First-principles data

compound & space group & case & theory & remark & result \\
\hline
isolated slab of 6 cation layers cleaved from bulk rutile TiO$_2$ (P42/mnm) along the (100) plane & - & bare surfaces & LDA on r2SCAN+rVV10 geometries & not checked against measurements & surface energy (mean of both faces) 1.07 J/m2; magnitude of the difference between its faces' vacuum levels 0.00 eV \\
amorphous In-Ga-Zn oxide (In:Ga:Zn = 5:1:6) & - & O atom (bonded to 3 In and 1 Zn; 3.15 Å from the defect) at an O vacancy holding one H (charge +1; as H on metal; the missing O was bonded to 1 In and 3 Zn; nearest metals Zn at 1.8 Å, In at 2.1 Å, Zn at 2.4 Å, Zn at 2.4 Å and In at 3.6 Å) & HSE06 on r2SCAN geometries & such values missed their lab check; a learned potential made the glass & quadrupole coupling C_Q of ¹⁷O 2.58 MHz \\
LaNiOP & P4/nmm & r²SCAN geometry & HSE06 + Boltzmann transport with a constant mean free path & not checked against measurements & transverse orbital magnetoresistance Δρ/ρ (averaged over three axes, with field times mean free path at 100 T nm) 0.35 %; transverse orbital magnetoresistance Δρ/ρ (averaged over three axes, with field times mean free path at 1000 T nm) 27 %; longitudinal orbital magnetoresistance Δρ/ρ (averaged over three axes, with field times mean free path at 100 T nm) 0.12 %; longitudinal orbital magnetoresistance Δρ/ρ (averaged over three axes, with field times mean free path at 1000 T nm) 6.3 % \\
CH2CHCH adsorbed on Rh(211) & - & - & rev-vdW-DF2 & this method missed its lab check & formation energy (against CH4(g) and H2(g)) 2.07 eV \\
the gas-phase dissociative electron attachment e⁻ + TeCl(NMe2) → TeCl⁻ + NMe2 & - & - & r2SCAN-D4//ωB97X-D3(BJ) & not checked against measurements & thermochemical threshold energy at 0 K -0.45 eV \\
a-GaZnO (Ga:Zn = 5:1) & - & Ga atom (bonded to 4 O and 1 H; to 4 O without the defect; 2.10 Å from the defect) at interstitial H (charge -1; as H on metal; nearest metals Ga at 1.6 Å, Ga at 2.1 Å, Ga at 3.0 Å, Ga at 3.1 Å and Zn at 3.3 Å) & r²SCAN & such values missed their lab check; a learned potential made the glass; usually not the lowest form at this charge; includes a lasting rearrangement of the glass; the sign means little, as η is near 1 & quadrupole coupling C_Q of ⁷¹Ga -17.7 MHz; field-gradient asymmetry η 0.97 \\
SiF4 adsorbed on Ni/Si-terminated NiSi(010) (axes b < a < c) & - & - & detailed balance with unit sticking on rev-vdW-DF2 & this method missed its lab check on binding energies & log10 of the desorption rate constant in s⁻¹ (200 °C) 13.2; log10 of the desorption rate constant in s⁻¹ (300 °C) 13.4; log10 of the desorption rate constant in s⁻¹ (400 °C) 13.5 \\
hydrolytic cleavage of the silicon–oxygen bond of the SiO$_2$ model compound Si(OSiH$_3$)$_2$F-OSiH$_3$ facilitated by aqueous HF & - & plus 3 explicit H2O, etchant conc. 1 M, proceeding associatively & LC-ωPBE-D3(BJ)/SMD//B3LYP-D4 & this method missed its lab check; the change with temperature is unreliable & log10 of the Eyring rate per bond in s⁻¹ (80 °C, 1 mol/L of etchant) 1.0 \\
two-atom system of uncharged Ga and In in free space & - & minimum-energy electronic state among those found & scalar-relativistic r2SCAN & - & energy of the next electron configuration found above the lowest (0.35 Å apart) 0.85 eV; energy of the next electron configuration found above the lowest (0.4 Å apart) 0.09 eV; energy of the next electron configuration found above the lowest (0.9 Å apart) 0.88 eV; energy of the next electron configuration found above the lowest (1 Å apart) 0.49 eV; energy of the next electron configuration found above the lowest (1.1 Å apart) 0.22 eV; energy of the next electron configuration found above the lowest (1.2 Å apart) 0.66 eV \\
Cl substituted for Si at the (211) twin boundary of C11b-type MoSi$_2$ & - & solute concentration at the boundary of 1 atom/0.85 nm² & GGA-PBEsol & not checked against measurements & segregation energy from a substitutional site in bulk MoSi2 (negative if bound) (most stable site) -1.52 eV \\
reaction Ni(EtCp)* + O* → Ni(cyclo[C(CHCH3)CHCHCHCH])* + OH* on Ni(111) & - & - & harmonic transition-state theory on r2SCAN+rVV10//rev-vdW-DF2 & the same calculation in rev-vdW-DF2 missed its lab check on barriers; the barrier may be too low, as DFT didn't follow the whole path & log10 of the forward rate constant in s⁻¹ (200 °C, per site at unit coverages) 5.9; log10 of the forward rate constant in s⁻¹ (300 °C, per site at unit coverages) 7.1; log10 of the forward rate constant in s⁻¹ (400 °C, per site at unit coverages) 8.0; log10 of the backward rate constant in s⁻¹ (300 °C, per site at unit coverages) 7.3 \\
gas-phase dissociative electron attachment e⁻ + Zr(MeCp)2(OMe) → Zr(MeCp)2 + OCH3⁻ & - & - & PBE0-D3(BJ)//ωB97X-D3(BJ) & not checked against measurements & thermochemical threshold energy at 0 K 3.21 eV \\
amorphous In-Ga oxide (In:Ga = 1:1) & - & O atom (bonded to 3 In and 1 Ga; to 2 In and 1 Ga without the defect; 2.95 Å from the defect) at interstitial H (charge -1; as a hydroxyl; nearest metals Ga at 2.5 Å, Ga at 2.5 Å, Ga at 2.5 Å, In at 2.5 Å and Ga at 3.1 Å) & HSE06 on r2SCAN geometries & such values missed their lab check; a learned potential made the glass; metals trap two of the electrons, and in HSE06 such forms are almost never as stable as charge +1; includes a lasting rearrangement of the glass & quadrupole coupling C_Q of ¹⁷O 3.84 MHz \\
the gas-phase reaction ZnH(NMe2) → Zn(NMe2) + H & - & - & PBE0-D3(BJ) & - & bond dissociation enthalpy at 298 K 325.5 kJ/mol; reaction entropy at 298 K and 1 bar 118 J/(mol K) \\
aqueous [Ga(C$_5$H$_7$O$_2$)(OH)(H$_2$O)$_3$]⁺ ion & - & octahedral, singlet, ligand bound by 2 carbonyl O; ligand, in any protonation state: acetylacetonate & B3LYP-D4/C-PCM with 12 explicit outer waters & - & mean bond length from Ga to the ligand's carbonyl O 1.976 Å; mean bond length from Ga to hydroxide 1.901 Å; mean bond length from Ga to water 2.056 Å; number of hydrogen bonds donated to the outer waters 7; number of hydrogen bonds accepted from the outer waters 4 \\
lone Mo adatom on the Al-alloyed Cu(111) surface, with Al in 25% of top-layer sites & - & - & transition-state theory on PBEsol with r2SCAN+rVV10's prefactor & not checked against measurements; the added element's arrangement is assumed & rate per path of hopping in the easiest direction (25 °C) 4.5e+08 s⁻¹; rate per path of hopping in the easiest direction (100 °C) 2.2e+09 s⁻¹; rate per path of hopping in the easiest direction (250 °C) 1.4e+10 s⁻¹; rate per path of hopping in the easiest direction (400 °C) 3.8e+10 s⁻¹ \\
free-standing HfO$_2$ slab (parent phase: polar orthorhombic Pca21, orientation: (110), cation layers: 8) & - & top and bottom surfaces each with 3 adsorbed HCl per 36 Å² cell, polar direction c & r2SCAN+rVV10 & not checked against measurements; some molecules are loosely bound and turn easily; sensitive to the arrangement of H; the k-mesh can miss a band edge & electron affinity (from the bulk band edge, face with the higher vacuum level) 3.69 eV; electron affinity (from the bulk band edge, face with the lower vacuum level) 3.52 eV \\
amorphous SiBCN with 8% H (modelled as Si28B24N54C8H10) & - & reaction B-N + NH3 → B-NH2 + H-N of one molecule with one B-N bond, at one 1.46 Å bond picked for a low transition state, with the attacked B bonded to 1 N and 2 C, and the leaving N to 1 B and 2 Si at angles of 98° and 130° to the bond & PBE0-D3(BJ) on r2SCAN+rVV10 geometries & the glass is a bond-switching model; this glass's gap and easiest reactions may be those of defects; the attacked bond doesn't fully break & calculated gap of the cell at Γ (at the transition state) 3.71 eV; calculated gap of the cell at Γ (in the product) 3.68 eV \\
one Ar atom on free-standing monolayer h-BN with a single N vacancy & - & the relaxed defect's two sides differ, and one is called the upper, in its physisorption well on the upper side & RPBE-D3(0) on r2SCAN+rVV10 geometries & - & net spin moment 1 μB \\
180° polarization domain wall on (11$\bar{2}$0) in wurtzite-structure MgS & - & IDB with armchair geometry & HSE06 on r2SCAN+rVV10 geometries & not checked against measurements; small changes of the gap are unreliable & calculated band gap (of a single domain, on the supercell's k-mesh) 4.52 eV; calculated band gap (with the walls, on the supercell's k-mesh) 4.46 eV; valence band edge relative to a single domain's 0.08 eV; conduction band edge relative to a single domain's 0.02 eV \\
gas-phase ligand exchange MoH2Cp2 + BCl3 → MoHCp2Cl + BHCl2 & - & - & ωB97X-D3(BJ) & - & reaction entropy at 298 K and 1 bar 12.5 J/(mol K); zero-point contribution to the reaction enthalpy 4.4 kJ/mol \\
ordered Ga$_{0.125}$Al$_{0.875}$N & Cm & point defect Na$_{\mathrm{Al}}$, ordered alloy, Wyckoff position 2a, coordinated by 4 N at an average distance of 1.90 Å & HSE & a lower state may be missing; the host's gap may be too narrow & transition level above valence band (-1/-2) 1.82 eV; transition level below conduction band (-1/-2) 3.41 eV \\
F on O's site in amorphous Ga-Zn oxide (Ga:Zn = 2:1) & - & at an O site originally bonded to Ga at 1.87 Å, Ga at 1.90 Å, Ga at 1.94 Å & DD-PBE0 & a learned potential made the glass; not checked against measurements; one site in one model & transition level below conduction band (+1/-1) 0.68 eV \\
a-InGaZnO$_4$ (6.9 OH/nm²) & - & C atom (bonded to 2 H and C, and to Ga of the surface) of intact adsorbed C2H4, at a coverage of 0.86/nm² & r2SCAN ΔSCF on r2SCAN+rVV10 geometries & not checked against measurements; one small patch, and a learned potential made the glass; the surface is metastable, as it has a lower form; a bond of the surface opens & core-level C 1s binding-energy shift (relative to C bonded to 2 H and C in gaseous C2H4) -2.19 eV; initial-state part of the C 1s shift (relative to C bonded to 2 H and C in gaseous C2H4) -0.42 eV; final-state (screening) part of the C 1s shift (relative to C bonded to 2 H and C in gaseous C2H4) -1.77 eV \\